{"compound": "a 6-atom Ta cluster on β-Si3N4(10-10) with 4.5 NH2 and 4.5 NH per nm²", "system": "lowest flat-lying form", "method": "r²SCAN+rVV10", "remark": "the flat form isn't level", "minimum Ta-Ta interatomic distance in the cluster [Å]": 2.34, "shortest bond length to surface H [Å]": 1.99, "cluster net charge from Bader analysis [e]": 0.55, "net Hirshfeld spin moment of the cluster [μ_B]": 1.8, "adhesion energy from a single-point free-cluster reference at the supported geometry (positive if bound) [eV]": 4.59}